Calculated properties

| compound | method | remark | thermochemical threshold E_th(0 K) [eV] |
|---|---|---|---|
| process TaCl4(O2CH)(g) + e⁻ → TaCl4(g) + O2CH⁺(g, rearranged) + 2e⁻ | ωB97M-V//ωB97X-D3(BJ) | not checked against measurements | 11.66 |
| dissociative electron ionisation of an isolated F3NO molecule into NF3⁺, atomic oxygen and 2 outgoing electrons | ωB97M-V//ωB97X-D3(BJ) | not checked against measurements | 15.34 |
| reaction BH(AsH3)(g) + e⁻ → BH⁻(g) + AsH3⁺(g) + e⁻ | ωB97M-V//ωB97X-D3(BJ) | not checked against measurements; a ground state's spin is unsure; a species has a lower, rearranged form; the neutral has a lower form | 9.74 |
| gas-phase dissociative ionization e⁻ + Nb(NMe2)5 → Nb(NMe2)4 + NMe2⁺ + 2 e⁻ | PBE0-D3(BJ)//ωB97X-D3(BJ) | not checked against measurements; a ground state's spin is unsure; the ion is taken intact, though it has a lower isomer | 10.67 |